rhombohedral yttrium oxychloride, Te-for-Cl substitution, site fraction 1/8 / MACE-MPA-0 (machine-learned potential) (remark: doubtful: it includes the strain energy of another functional's geometry) / substitution energy 2.91 eV
BaPd2GaSb in P4/nmm, (100) surface, 6.9 Å film / DFT (r2SCAN) / surface energy 0.81 J/m2
PtPb3Bi in P42/mnm, In substituting for Bi, 1 in 8 / rev-vdW-DF2 / density of states within about 0.4 eV of the Fermi level 0.459 states/eV per atom
ordered Mg0.5Zn0.5Co2S4 in No. 216, neutral S vacancy (next to 3 Co and 1 Mg), 28-atom supercell, referenced to the pure elements / DFT-PBEsol / defect formation energy 2.14 eV
ordered W0.75Mo0.25S1.5Se0.5 in No. 44, Cl-for-Se substitution, site fraction 1/4 / r²SCAN+D3(BJ) / lattice constant a 3.189 Å / lattice constant b 25.09 Å / lattice constant c 5.513 Å / mean distance from the doped site to its 3 nearest neighbours 2.513 Å / change in volume per atom -1.380 %
rubidium cadmium fluoride Rb2CdF4 in No. 139, (001) surface plane, film thickness 13.8 Å / PBEsol+D3 / surface energy 0.35 J/m2
scandium indium tungsten oxide ScInW2O8 in No. 164 / LDA+U / mean electron mass 1.11 m_e
Ni4Al intermetallic in No. 87 / DFT-PBEsol / volume 10.8 Å³/atom
chalcopyrite zinc germanium arsenide in No. 122, Ta-for-Ge substitution, with 25% tantalum / DFT (r2SCAN) / lattice constant a 5.689 Å / lattice constant c 11.35 Å / mean distance from the doped site to its 4 nearest neighbours 2.474 Å / change in volume per atom 1.922 %
YbZnSn intermetallic in No. 186, (10-10) surface plane, film thickness 11.9 Å / r²SCAN+SOC (remark: doubtful) / density of states within about 0.2 eV of the Fermi level 4.181 states/eV per atom
lithium barium ruthenium oxide LiBa3Ru2O9 in No. 164, neutral O vacancy (next to 1 Ru), simulation box of 30 atoms / DFT-PBEsol / density of states within about 0.4 eV of the Fermi level 0.633 states/eV per atom
Ra2FeTaO6 in Fm-3m / MS1 (remark: not the ground state) / largest spin moment on one atom 4.136 μB
Zr2Co2Cu intermetallic in No. 127, (101) surface plane, film thickness 12.2 Å / HSE12s (remark: doubtful: it includes the strain energy of another functional's geometry) / surface energy 1.95 J/m2
Heusler MnCu2In / DFT (r2SCAN) / net moment 1.00 μB/atom; vs measured: saturation moment per atom = 1 μB
silver nickelate, (100) thin film, roughly 10 angstroms thick, using the ordered phase's crystallographic axes / hybrid DFT (HSE06) (remark: doubtful) / electron affinity 4.87 eV
ScAgGa intermetallic in No. 194, Hf-for-Sc substitution, site fraction 1/12 / DFT (r2SCAN) / substitution energy 0.66 eV
barium copper fluoride BaCuF6 in No. 166 / DFT-PBEsol / volume 13.6 Å³/atom
potassium thallium chloride KTlCl4 in No. 88, (001) surface plane, film thickness 11.3 Å / DFT-PBEsol / calculated smallest direct gap 2.558 eV
NiSn2 intermetallic in No. 62, (010) surface plane, film thickness 8.0 Å / DFT (r2SCAN) / work function 4.46 eV
tantalum tin selenide TaSnSe2 in No. 194, neutral Ta vacancy, 32-atom supercell, referenced to the pure elements / DFT-PBEsol / defect formation energy 3.94 eV
rubidium actinium yttrium selenide Rb2AcYSe4 in No. 10, I-for-Se substitution (next to 2 Ac, 3 Rb and 1 Y), site fraction 1/16 / DFT (r2SCAN) / lattice constant a 7.679 Å / lattice constant b 4.410 Å / lattice constant c 8.416 Å / mean distance from the doped site to its 6 nearest neighbours 3.427 Å / change in volume per atom 0.794 %
Co3PtPd in R3m, (11-20) surface, 5.3 Å film / optPBE-vdW / density of states within about 0.2 eV of the Fermi level 1.151 states/eV per atom / spin polarisation near the Fermi level -78.44 % / largest spin moment on one atom 1.989 μB
1T-tin diselenide in No. 164, Te-for-Se substitution, site fraction 1/18 / SCAN0 / calculated widest gap near the Fermi level 1.917 eV / calculated gap between filled and empty levels 1.917 eV; vs measured: SnSe2 (P-3m1): band gap = 1.0 eV (n-type)
yttrium indium selenide YInSe3 in No. 8 / r²SCAN+D3(BJ) / volume 28.7 Å³/atom
strontium platinum tin arsenide SrPt2SnAs in No. 11, (010) surface plane, film thickness 8.9 Å / rMS-RPBEl / work function 3.83 eV
tungsten titanium molybdenum telluride W2TiMoTe8 in No. 187, neutral Te vacancy (site 4 of 4), 36-atom supercell, referenced to the pure elements / r²SCAN+rVV10 / defect formation energy 0.47 eV
ZrTi4Mn in C2/m / hybrid DFT (HSE06) (remark: doubtful: it includes the strain energy of another functional's geometry) / energy of formation 0.18 eV/atom
Hf2ZrS3Se3 in No. 146, Bi-for-Zr substitution, site fraction 1/4 / r²SCAN+rVV10 / substitution energy 4.90 eV
LaPt6Ga4 in P-6m2, Hg substituting for Ga (9-fold site), 1 in 12 / DFT (r2SCAN) / lattice constant a 7.368 Å / lattice constant c 3.996 Å / mean distance from the doped site to its 9 nearest neighbours 2.757 Å / change in volume per atom 1.973 %
Au2InSn intermetallic in No. 160 / HISS / calculated band gap 0.00 eV
niobium silver tin carbide Nb4AgSnC2 in No. 187, (11-20) surface plane, film thickness 4.8 Å / HISS / density of states within about 0.2 eV of the Fermi level 0.461 states/eV per atom
strontium gold arsenide Sr8AuAs5 in No. 82 / DFT (r2SCAN) / lattice constant a 9.520 Å / lattice constant c 9.440 Å